DFT results

Within rev-vdW-DF2, the band of the Si-O stretch of O bonded to Hf and Si (mixed with the Hf-O stretch of O bonded to Hf and Si; one mode per cell) at the reacting site after the step O-Hf(C5H5)(NMe2)2* → O-HfH(C5H5)(NMe2)* + MeN=CH2 (earlier: HfCp(NMe2)3 binds at O-H and loses NMe2 as HNMe2) on α-cristobalite SiO2(101) with 4.9 single silanols per nm² (1.6 nm² cell) (remark: not checked against measurements; the product may have lower forms) is found to have an infrared intensity (per cell, field normal to the surface) of 400 km/mol.